Computed values

clean (110) facet of Mo, reaction Mo(PhEt)2 → Mo(PhEt)* + PhEt* (Mo(PhEt)2 = bis(ethylbenzene)molybdenum) at a full inhibitor layer of butanal (bound by butanal → C4H7O* + ½ H2; 5.9 per nm²), 1.54 nm² supercell, gas pressure 10 Pa / transition-state theory on rev-vdW-DF2//r²SCAN+rVV10 (remark: not checked against measurements; a surface atom is drawn up, over an unknown barrier; from a constrained structure, not a true saddle; with estimated vibrations) / log10 k$_{fwd}$ (k$_{fwd}$ in s⁻¹, adsorbed reactant) at 250 °C -69.7
monoclinic (P21/c) ZrO2, clamped to the polar phase's (011) plane at -2% biaxial strain, in its own lowest orientation / DFT (r2SCAN) (remark: not checked against measurements) / mean static k value at fixed strain 22.3 / static permittivity normal to the film (at fixed strain, with its long axis at about 45° to the film's normal, its twofold axis in the film's plane and the normal within its acute angle) 20.0 / average high-frequency dielectric constant ε$_∞$ 4.84 / ε$_{min}$^S (static, smallest principal value) 17.2 / intermediate principal static dielectric constant at constant strain 23.1 / highest principal static relative permittivity at constant strain 26.6
amorphous Si3N4 with 4.3 NH2 and 4.3 NH per nm², reaction [CHO2]* + Hf(NMe2)4 → NMe2* + [CHO2]Hf(NMe2)3 (Hf(NMe2)4 = tetrakis(dimethylamido)hafnium) at a full inhibitor layer of HCOOH (bound by HCOOH + NH2* → CHO2* + NH3; 4.3 per nm²), less one molecule per cell,, 1.16 nm² cell, gas at 10 Pa / transition-state theory on HSE06-D3(BJ)//r²SCAN+rVV10 (remark: not checked against measurements; an unconfirmed saddle; its edge-sharing tetrahedra may be unusually reactive; one patch of a glass that a learned potential made; the slab has a lower form; with estimated vibrations) / base-10 logarithm of the per-site net rate in s⁻¹ at 150 °C, assuming no competing reactions -6.3 / base-10 logarithm of the per-site net rate in s⁻¹ at 250 °C, assuming no competing reactions -6.2 / base-10 logarithm of the per-site net rate in s⁻¹ at 350 °C, assuming no competing reactions -6.1
two-atom system of uncharged O and Hf in free space, lowest state identified, spin-unrestricted SCF / scalar-relativistic ωB97M-V (remark: unlike r2SCAN's) / difference between the numbers of majority- and minority-spin electrons at 0.4 Å 0.00 / difference between the numbers of majority- and minority-spin electrons at 0.6 Å 2 / difference between the numbers of majority- and minority-spin electrons at 0.7 Å 2 / difference between the numbers of majority- and minority-spin electrons at 0.8 Å 2 / difference between the numbers of majority- and minority-spin electrons at 1 Å 0.00